crystal  symmetry  system  functional  work function Φ [eV]
SnRh$_8$  I4/mmm, no. 139  (110) surface plane, film 11.5 angstroms in thickness  DFT (LDA)  5.4